Task: estimate the r2SCAN+U+rVV10 result for Rb6Mn3Br14 (P3).
Answer: DOS at the Fermi level 0.27 per eV per atom

Q: What does r2SCAN give for Na3AsS4 (I-43m, no. 217)?
A: The ΔEf is -0.9 eV/atom.

Task: estimate the r2SCAN+rVV10 result for the potassium thulium tin chloride KTmSnCl6 (P312, no. 149).
Answer: electron eff. mass (ab plane) 2.4 m_e and me*[001] 3.6 m_e

Q: What does r2SCAN give for γ-MoC (P-6m2, no. 187)?
A: The ρλ along the worst axis is 20.6 ×10⁻¹⁶ Ω m².